Calculations on a substitutionally disordered alloy of Ru₀.₇₅Ta₁.₂₅O₅ (space group C2/c) with r2SCAN meta-GGA yield a mixing energy of 38.4 meV/atom, an interaction parameter of 0.574 eV per shared site, a density of 7.86 g/cm³ and a volume above Vegard's law of 0.8 %.
With r2SCAN with HSE06 band edges, we obtain for the Caᵢ defect in Ca₂Hf₇O₁₆ (space group R3̄) (optimal growth conditions for forming the defect) a formation energy with Fermi level at valence band top (charge +2) of -4.01 eV and a formation energy with Fermi level at valence band top (charge 0) of 4.72 eV.
Calculations on the V_Zn defect in Zn₂SnSe₄ (space group I4̄) (2a site (0, 0, 0), most favorable growth conditions for the defect) with r2SCAN+rVV10 with HSE06 band edges (remark: further charges may be stable) yield a formation energy with Fermi level in mid gap of 1.40 eV.
With HSE06 hybrid DFT, we obtain for the Ni_Zn defect in ordered ZnTe₀.₅Se₀.₅ (space group I4̄2d) a transition level above valence band (0/-1) of 1.38 eV and a transition level below conduction band (0/-1) of 0.90 eV.